Calculated properties

When an In–N defect pair (In(Hf)–N(O)) in m-hafnium dioxide (charge +1, spin 1/2, on the O site with 3 Hf at a mean 2.08 Å, about C1 symmetry, nucleus: O with 3 Hf at 2.05 to 2.11 Å, 2.7 Å from the atom with the most spin) is calculated with DD-PBE0 on HSE06 geometries, the isotropic ¹⁷O hyperfine coupling a is -9.17 MHz, the axial ¹⁷O hyperfine coupling b (A∥ = a + 2b) is -5.05 MHz, the quadrupole coupling eQVzz/h of ¹⁷O is -0.94 MHz and the net spin on the atom (in its Voronoi cell) is 0.028 electrons.

When Hf on Al's site next to Mg on Al's site in alpha-Al2O3 (R-3c) (charge -1, spin 1/2, about C3 symmetry, nucleus: O with 2 Al at 1.82 Å, 1 Mg at 2.13 Å and 1 Hf at 2.14 Å, 2.14 Å from the atom with the most spin, mean of 3 alike) is calculated with HSE06 hybrid DFT, the isotropic ¹⁷O hyperfine coupling a is -8.95 MHz, the axial ¹⁷O hyperfine coupling b (A∥ = a + 2b) is -2.64 MHz, the quadrupole coupling eQVzz/h of ¹⁷O is -2.87 MHz, the field-gradient asymmetry η is 0.65, the net spin on the atom (in its Voronoi cell) is 0.029 electrons and the net s spin on the atom (in its PAW sphere) is 0.001 electrons.

We ran r2SCAN on HSE06 geometries on a Ga–Ta defect pair (Ga(Hf)–Ta(Hf)) in ordered Hf₀.₅Zr₀.₅O₂ (Pc) (polar orthorhombic phase, Hf and Zr in alternate (001) planes, charge -1, spin 1/2, about C1 symmetry, nucleus: O with 1 Ga at 2.06 Å, 2 Zr at 2.16 to 2.29 Å and 1 Ta at 2.25 Å, 2.25 Å from the atom with the most spin) (remark: in a test radical the isotropic part was over 25% off the all-electron value) and found that its isotropic ¹⁷O hyperfine coupling a is -3.53 MHz and its axial ¹⁷O hyperfine coupling b (A∥ = a + 2b) is -3.67 MHz.

When a Ca–Zr defect pair (Ca(Ga)–Zr(Ga)) in beta-gallia (C2/m) (charge +1, spin 1/2, on the Ga site with 6 O at a mean 2.00 Å and the Ga site with 6 O at a mean 2.00 Å, about C1 symmetry, nucleus: O with 3 Ga at 1.86 to 1.95 Å, 2.74 Å from the atom with the most spin) is calculated with DD-PBE0 on HSE06 geometries, the isotropic ¹⁷O hyperfine coupling a is -9.06 MHz, the axial ¹⁷O hyperfine coupling b (A∥ = a + 2b) is -7.59 MHz, the quadrupole coupling eQVzz/h of ¹⁷O is 6.74 MHz and the net spin on the atom (in its Voronoi cell) is 0.040 electrons.

When a S-for-O substitution (S(O)) in monoclinic zirconium oxide (charge +1, spin 1/2, on the O site with 3 Zr at a mean 2.09 Å, about C1 symmetry, nucleus: O with 4 Zr at 2.14 to 2.33 Å, 2.95 Å from the atom with the most spin) is calculated with DD-PBE0 on HSE06 geometries (remark: this charge is never the stable one), the isotropic ¹⁷O hyperfine coupling a is -5.99 MHz, the axial ¹⁷O hyperfine coupling b (A∥ = a + 2b) is -2.24 MHz, the quadrupole coupling eQVzz/h of ¹⁷O is -0.81 MHz and the net spin on the atom (in its Voronoi cell) is 0.013 electrons.